compound, space group, system, functional, remark, calculated E_gap [eV], observed
Ba2OHI, C2/m, "(100) surface, 18.2 Å film", hybrid DFT (HSE06), -, 4.1, -
AgAuPdY(100) surface, I-4m2, 8.3 Å thick layer, DFT (PBEsol), -, 0.0, -
Cu2LiS4Ta, P-42m, -, GW (G0W0 from r2SCAN), -, 3.1, -
In2NiPd, Fm-3m, -, hybrid DFT (HSE06), -, 0.0, -
Ca3Ga3PtSn2(10-10) surface, P-62m, 12.5 Å thick layer, hybrid DFT (HSE06), -, 0.0, -
NiSiV(100) surface, Pnma, 14.8 Å thick layer, hybrid DFT (HSE06), -, 0.0, -
Ag2Al2La(100) surface, I4/mmm, 6.7 Å thick layer, hybrid DFT (HSE06), -, 0.0, -
AsHfMg, Fmmm, -, DFT (PBEsol), -, 0.0, -
Au2CaIn(10-10) surface, P63/mmc, 12.2 Å thick layer, hybrid DFT (HSE06), -, 0.0, -
AlNbO4, P2/c, "(001) surface, 12.2 Å film", hybrid DFT (HSE06), -, 4.4, -
AuCu3, I4/mmm, "(100) surface, 5.6 Å film", DFT (r2SCAN), -, 0.0, "bulk AuCu3 (phase not stated): band gap = 0 eV (metallic, no gap)"
BiPSr2Zn, P21/m, -, hybrid DFT (HSE06), -, 0.8, -
AgS3Sb, C2/m, -, vdW-DF3-opt1, -, 0.0, -
HfS4W, P21, -, HSE03, -, 0.0, -
Hf2SiZn, -, "(010)-oriented film, ~9 Å thick, indexed on the ordered crystal's axes, outermost Zn replaced by Hg", hybrid DFT (HSE06), -, 0.0, -
YNbN2, Pnma, "(100) surface, 5.6 Å film", DFT (r2SCAN), doubtful: the gap is so narrow that the bands may be crossed or inverted, 0.1, -